Computed values

Q: What does r²SCAN+rVV10 give for one triplet O2 molecule in densified a-SiO$_{2}$ (at one cell's bottleneck, in a ring of 10 Si and 10 O atoms, centred 1.98 Å from the nearest atom of the undisturbed glass, closest contact O to O 2.37 Å, at the transition state) (remark: the glass is a bond-switching model; the search can miss sites where the gas takes an electron or reacts)?
A: The highest harmonic frequency from the guest-only partial Hessian is 1590 cm-1, the harmonic vibrational frequency of the guest's 2nd highest mode with the glass atoms frozen is 340 cm-1, the 3rd highest harmonic frequency of the guest (host atoms fixed) is 320 cm-1, the harmonic vibrational frequency of the guest's 4th highest mode with the glass atoms frozen is 190 cm-1 and the harmonic vibrational frequency of the guest's 5th highest mode with the glass atoms frozen is 150 cm-1.

Q: What does DFT-LDA give for ZB AlN containing 4.17% calcium and 4.17% titanium (cation basis) (stress-free, one quasi-random Al44Ca2Ti2N48 cell) (remark: not checked against measurements)?
A: The relative energy with respect to the wurtzite phase is 65.1 meV per formula unit.

Q: What does r²SCAN+rVV10 give for a β-Ga$_{2}$O$_{3}$ film (C2/m phase, (010) orientation, free-standing, 10 cation layers) (indexed on a 12.2 × 3.0 × 5.8 Å cell, with 4 H2O taken up on each face per 69 Å² cell) (remark: this method missed its lab check)?
A: The surface energy σ (mean of both faces, relative to the crystal and free H2O at 0 K) is 0.13 J/m^2 and the ΔE$_{ads}$ per H$_{2}$O vs. the bare slab (exothermic if negative) is -1.782 eV.

Task: estimate the r²SCAN-D4/SMD//B3LYP-D4 result for Si-O bond breaking by acid hydrolysis (H$_{3}$O⁺, aqueous) in the Si(OH)$_{3}$-OSiH$_{3}$ cluster model of SiO$_{2}$ (1 further explicit water, etchant at 1 mol/L, associative path) (remark: this method missed its lab check; the change with temperature is unreliable; with so few waters the separated reactants lie too high, so the etchant seems too reactive).
Answer: log10 of the pseudo-first-order Eyring rate constant per bond in s⁻¹ at 80 °C and 1 mol/L etchant -0.3 and log10 of the pseudo-first-order Eyring rate constant per bond in s⁻¹ at 160 °C and 1 mol/L etchant 0.7

Task: estimate the HSE result for tetragonal (P42/nmc) ZrO2 with La on 12.5% of the cation sites and compensating vacancies on 3.12% of the O sites, with the dopants filling adjacent cation planes in turn, normal to the polar phase's c axis (stress-free, Zr28La4O62 cell) (remark: not checked against measurements; the tetragonal cell is distorted, and is tetragonal only on average).
Answer: pseudocubic short-axis length 5.147 angstrom, intermediate pseudocubic lattice constant 5.199 angstrom and max(a$_{pc}$, b$_{pc}$, c$_{pc}$) 5.207 angstrom

Task: estimate the r²SCAN result for an O atom (bonded to 4 In; 3.43 Å from the defect) at interstitial H (charge +1; as a hydroxyl; nearest metals In at 2.6 Å, In at 2.7 Å, In at 2.8 Å, In at 2.9 Å and In at 3.1 Å) in amorphous In2O3 (remark: not checked against measurements; a learned potential made the glass; without the cell's charged background, about 0.2 eV higher per unit of positive charge; with the core hole its sign may differ).
Answer: O 1s binding energy shift in the initial-state approximation, relative to the O mean in the pristine film 0.28 eV and initial-state oxygen 1s core-electron binding energy minus that of the same atom without the defect 0.24 eV

Task: estimate the PBE0-D3(BJ)//ωB97X-D3(BJ) result for the exchange reaction MoOCl$_{3}$(g) + Si$_{2}$H$_{6}$(g) → MoH(O)Cl$_{2}$(g) + SiH$_{3}$SiH$_{2}$Cl(g) (remark: not checked against measurements).
Answer: activation enthalpy ΔH‡ at 298 K for the doublet pathway from isolated reactants 43.5 kJ mol⁻¹

Q: What does B2GP-PLYP-D3(BJ)//ωB97X-D3(BJ) give for gaseous RuF2Cl⁺ (quintet, cation of: chlorodifluororuthenium) (remark: a ground state's spin is unsure)?
A: The spin-state splitting E$_{triplet}$ − E$_{quintet}$ (no ZPE) is 0.12 eV.

Q: What does r²SCAN give for the C-O pair (interstitial C and interstitial O) in Cu [Fm$\bar{3}$m] (108-site supercell, 2.75 Å apart, sharing 2 host neighbours, C beside 6 Cu, O beside 6 Cu) (remark: not checked against measurements)?
A: The binding energy E$_{b}$ (positive values indicate an attractive interaction) is -0.111 eV.

Task: estimate the B3LYP-D4/C-PCM result for the first transition state in the aqueous cleavage of the Sn-O bond of Sn(OH)3-OIn(OH)2(H2O) (a cluster model of an oxide of In, Ga, Zn or Sn, such as IGZO or ITO) by H3PO4 (3 further explicit waters, etchant at 1 mol/L, a path on which the metal first binds the new group; at this point: Sn-O forms).
Answer: r(Sn–O_leaving) 2.094 angstrom, magnitude of the imaginary wavenumber 65 cm-1, d(Sn–O) of the forming bond 2.989 angstrom and ∠(incoming group···central atom–leaving group) 71 degrees

Task: estimate the r²SCAN+rVV10 result for the removal of one surface atom as Ni(g) on H-covered NiAl(110) at a coverage of 1.1 H atoms/nm², starting from the clean surface (0.92 nm² cell) (remark: not checked against measurements; an upper bound).
Answer: E$_{removal}$ (easiest site found, any ligands from the surface) 5.79 eV

Task: estimate the HSE result for the point defect N$_\text{O}$ in quartz-type GeO$_{2}$ (charge +1, spin 1, about C1 symmetry, nucleus: O with 2 Ge at 1.72 to 1.76 Å, 2.85 Å from the atom with the most spin) (remark: a lower, rearranged state exists).
Answer: ¹⁷O principal hyperfine coupling constant (smallest in magnitude) 0.14 MHz, ¹⁷O HFC principal value A$_{ii}$ (second largest in magnitude) -0.18 MHz, largest-magnitude principal value of the ¹⁷O hyperfine tensor -5.50 MHz and core contribution to the ¹⁷O Fermi contact term 1.23 MHz